According to HSE06 ΔSCF on r2SCAN+rVV10 geometries, a C atom (in C2H6N; bonded to 3 H and N; one of 2 alike) of reacted ZrCp(NMe2)3 (split into C9H17N2Zr (on O) and C2H6N (on Si)) on surface of dried amorphous SiO2, with exposed Si atoms under strain and 1.4 free OH per square nanometre (surface coverage 0.69 nm⁻²) (remark: not checked against measurements; one small patch, and a learned potential made the glass; the surface is metastable, as it has a lower form; other products may be lower) has a C 1s CLS w.r.t. C coordinated to 3 H and 1 N in the free CpZr(NMe2)3 molecule of 0.34 eV.